DFT results

Task: estimate the PBE0-D3(BJ)//ωB97X-D3(BJ) result for the gas-phase ion-pair formation e⁻ + AuF2 → AuF⁺ + F⁻ + e⁻ (remark: not checked against measurements).
Answer: thermodynamic energy threshold E_thr at 0 K 10.70 eV

Q: What does r2SCAN + T-matrix and Boltzmann transport give for Ta on the Ga site (Ta_Ga) in β-gallium oxide [C2/m] (octahedral Ga site, charge +2, no free-carrier scattering, 1e20 defects/cm³, 300 K, relaxation-time approximation) (remark: this method missed its lab check on dopants that give free carriers; the defect's scattering is probably a little low)?
A: The phonon frequency at 50% thermal conductivity accumulation is 1.9 THz and the phonon mean free path at 50% cumulative thermal conductivity is 65 nm.